cubic GaRe<sub>3</sub> in Fm-3m was studied in DFT (PBEsol) (remark: doubtful), where its mean carrier speed at the Fermi energy equals 3.514 10⁵ m/s. tetragonal AgAu<sub>2</sub>Ga in I4/mmm (fixed Pt<sub>2</sub>AgGa cell) was studied in DFT-LDA (remark: doubtful), where its mean carrier speed at the Fermi energy equals 11.43 10⁵ m/s. tetragonal NiRhY<sub>2</sub> in P4/mmm was studied in MS-PBEl, where its mean carrier speed at the Fermi energy equals 4.969 10⁵ m/s. monoclinic PtRhRu<sub>2</sub> in P2/m was studied in r2SCAN+rVV10, where its mean carrier speed at the Fermi energy equals 4.678 10⁵ m/s, its isotropically averaged Drude plasma energy equals 8.399 eV and its orientation-averaged ρλ product equals 4.203 10⁻¹⁶ Ω m². tetragonal AgSn in P4/nmm was studied in AM05 (remark: doubtful), where its mean carrier speed at the Fermi energy equals 9.678 10⁵ m/s. Within HSEsol, tetragonal CaCu<sub>2</sub>Zr in P4/mmm (remark: doubtful) is found to have a mean carrier speed at the Fermi energy of 3.403 10⁵ m/s. Within hybrid DFT (HSE06), tetragonal AlNb<sub>2</sub>Zr in P4/mmm (remark: doubtful) is found to have a mean carrier speed at the Fermi energy of 4.160 10⁵ m/s. cubic CrFeW<sub>2</sub> in Fm-3m was studied in DFT (PBEsol) (remark: doubtful), where its mean carrier speed at the Fermi energy equals 3.010 10⁵ m/s. Within LDA+SOC, monoclinic GeSiTi<sub>2</sub> in P2/m (remark: doubtful) is found to have a mean carrier speed at the Fermi energy of 3.323 10⁵ m/s. orthorhombic CuNb in Cmcm was studied in DFT (r2SCAN) (remark: doubtful), where its mean carrier speed at the Fermi energy equals 4.456 10⁵ m/s. Within MS2, CaRuAs in P-6m2 (remark: doubtful) is found to have a mean carrier speed at the Fermi energy of 3.532 10⁵ m/s. Within r2SCAN+SOC, rhombohedral BaRhZn<sub>2</sub> in R-3m (remark: doubtful) is found to have a mean carrier speed at the Fermi energy of 4.097 10⁵ m/s.